Computed values

Within r²SCAN+rVV10, CoGaNbS4 [P-3m1] is found to have a calculated VBM–CBM gap of 0.00 eV.

RuSi₂O₆ [P4₂/mnm] was studied in DFT (r2SCAN), where its calculated VBM–CBM gap equals 0.93 eV.